First-principles data

Q: What does r²SCAN with a full core hole give for an O atom (neighbours Zn at 1.96 Å (which has 4 O), In at 2.02 Å (5 O), In at 2.12 Å (6 O)) in a-In–Ga–Zn–O with cation ratio In:Ga:Zn = 4:1:1 (quenched, defect-free, sample ID 2, 1 eV broadening applied, energy calibrant: measured ZnO peak) (remark: such values missed their lab check; a learned potential made the glass)?
A: The oxygen K-edge photoabsorption onset (defined by σ reaching 0.25 Mb) is 531.26 eV, the O K-edge absorption centroid position in the 528–548 eV window is 538.43 eV, the O K-edge XAS peak position (1st of 3 peaks) is 533.0 eV, the O K-edge absorption peak energy (2nd of 3 peaks) is 538.7 eV and the O K-edge XANES peak position (peak 3 of 3) is 541.0 eV.

Task: estimate the HSE06 (partly with r²SCAN force constants) + T-matrix and Boltzmann transport result for the O vacancy in beta-gallium(III) oxide (fourfold-coordinated O site, neutral, defect concentration 1×10²⁰ cm⁻³, T = 300 K, RTA) (remark: the same calculation in r2SCAN missed its lab check; a lower structure may have been missed; this charge state may not be the stable one).
Answer: cut-off frequency below which phonon modes account for 50% of the lattice heat conduction 2.1 THz and phonon MFP Λ at κ_cum/κ_L = 50% 70 nm

Q: What does ωB97M-V//ωB97X-D3(BJ) give for bond cleavage in isolated Hf(SiH3)Cl3⁻ giving HfCl3 + SiH3⁻ (remark: not checked against measurements)?
A: The dissociation energy at 0 K is 2.61 eV.

Task: estimate the LAK on r²SCAN geometries result for an O atom (bonded to 2 In and 2 Zn; 3.94 Å from the defect) at interstitial H (charge -1; as H on metal; nearest metals In at 1.8 Å, Zn at 2.3 Å, Zn at 2.6 Å, Zn at 2.7 Å and In at 3.2 Å) in amorphous In-Zn oxide (In:Zn = 1:1) (remark: such values missed their lab check; a learned potential made the glass; usually not the lowest form at this charge).
Answer: ¹⁷O quadrupole coupling constant (C_Q) -1.16 MHz